DFT results

r2SCAN+U run on Cu3ScGa2O6 (P63/mcm) finished: calculated least direct gap = 2.09 eV
HSE run on ZnGa2O4 (zinc gallate) (R-3) finished: calculated least direct gap = 4.06 eV, calculated band gap with spin-orbit coupling = 4.06 eV